vdW-DF gives the V_Cs^{0} defect in cubic InAgCs2Cl6 (30-atom cell) (remark: doubtful) a total spin moment ms of the cell of 0.018 μ_B and a largest local spin magnetic moment μ_spin of 0.006 μ_B.

WC predicts that the Ti_i^{0} defect in Ti4CaP6O24 (R-3, #148) (35-atom cell) has a total spin moment ms of the cell of 0.010 μ_B and a largest local spin magnetic moment μ_spin of 1.591 μ_B.

PBE predicts that a neutral O vacancy (site 4 of 4) in HfZr2TiO8 (Cmm2) (24-atom cell) (remark: doubtful: the moment doesn't fit the electron count, so bands are partly filled on this k-mesh) has a total spin moment ms of the cell of 0.503 μ_B and a largest local spin magnetic moment μ_spin of 0.174 μ_B.

PBEsol gives the Fe_Ga defect in ordered Ga0.5Al0.5N (Pmn2_1, #31) (1 in 8) a total spin moment ms of the cell of 5 μ_B and a largest local spin magnetic moment μ_spin of 3.716 μ_B.